{"compound": "ordered Mg0.5Zn0.5Ga2O4", "space_group": "#216", "method": "PBE", "electron band mass [mₑ]": 0.25}
{"compound": "YNi2Ge2", "space_group": "#139", "method": "PBE", "unit-cell edge length a [Å]": 4.067, "unit-cell parameter c [Å]": 9.834, "ρ [g cm⁻³]": 7.179, "mean nearest-neighbor separation [Å]": 2.515, "smallest interatomic separation [Å]": 2.358, "lab value": "a = 4.043, c = 9.763 Å (CeAl2Ga2 type)"}
{"compound": "rhombohedral dibismuth triselenide", "space_group": "#166", "system": "freestanding sheet, 2-layer-thick film", "method": "PBE+D3", "conduction band minimum below the vacuum level [eV]": 5.1}
{"compound": "(11-20) ordered Mg0.5Zn0.5O surface", "space_group": "#156", "system": "thickness t = 6.5 Å", "method": "HSE06@PBE", "calculated energy band gap [eV]": 4.0, "lab value": "Mg0.5Zn0.5O (alloy): band gap = 4.5 eV (film, metastable solid solution)"}
{"compound": "(110) PtNi3 surface", "space_group": "#12", "system": "thickness t = 8.8 Å", "method": "r2SCAN", "remark": "doubtful: it includes the strain energy of another functional's geometry", "specific surface energy [J/m^2]": 2.3}
{"compound": "(010) TiNb2CN2 surface", "space_group": "#44", "system": "thickness t = 6.5 Å", "method": "optB88-vdW", "remark": "doubtful: it includes the strain energy of another functional's geometry", "specific surface energy [J/m^2]": 1.7}
{"compound": "RhCoPtAl3", "space_group": "#71", "method": "LDA", "density of electronic states g(E) within roughly 0.4 eV on either side of the Fermi level [states/eV per atom]": 0.373}
{"compound": "CaSb2", "space_group": "Cmcm", "system": "neutral O interstitial, 30-atom cell", "method": "PBEsol", "density of electronic states g(E) within roughly 0.4 eV on either side of the Fermi level [states/eV per atom]": 0.291}
{"compound": "GeSiN2O", "space_group": "#8", "method": "PBEsol", "low-frequency dielectric constant": 7}
{"compound": "(100) lanthanum lutetium oxide surface", "space_group": "#62", "system": "thickness t = 6.0 Å", "method": "PBE+D3(BJ)", "remark": "doubtful: it includes the strain energy of another functional's geometry", "specific surface energy [J/m^2]": 1.3}
{"compound": "thallium(I) metavanadate", "space_group": "#57", "system": "H(O) defect (site 3 of 3), 1 of 24 replaced", "method": "PBEsol", "unit-cell edge length a [Å]": 5.040, "lattice constant b [Å]": 11.12, "unit-cell parameter c [Å]": 5.796, "mean shortest interatomic distance from the doping site [Å]": 1.685, "atomic volume change ΔΩ/Ω0 [%]": -0.382}
{"compound": "LiAsSe2", "space_group": "#12", "system": "Si(As) defect, 1 of 8 replaced", "method": "PBE", "remark": "doubtful: it includes the strain energy of another functional's geometry", "energy of substitution [eV]": 0.1}
{"compound": "TaNbP2", "space_group": "Imm2", "system": "neutral Nb-on-Ta antisite, under -2% of biaxial strain in the (001) plane ({001} on the underlying tetragonal axes), 36-atom cell, from the pure elements", "method": "MS2", "remark": "doubtful: it includes the strain energy of another functional's geometry", "defect formation enthalpy ΔHf [eV]": -0.1}
{"compound": "(100) BaNiS2 surface", "space_group": "#129", "system": "thickness t = 8.7 Å", "method": "PBEsol", "mean nearest-neighbor separation [Å]": 2.427, "separation of the film's two opposite outermost atomic planes [Å]": 6.668, "smallest interatomic separation [Å]": 2.183}
{"compound": "(111) bcc elemental iron surface", "system": "thickness t = 14.6 Å", "method": "revPBE", "remark": "doubtful: it includes the strain energy of another functional's geometry", "specific surface energy [J/m^2]": 2.6, "lab value": "Fe (bcc, Im-3m): mean surface energy = 2.1 J/m²"}
{"compound": "diantimony trisulfide", "space_group": "#12", "method": "PBE+D3(BJ)", "average interlayer spacing [Å]": 8.959}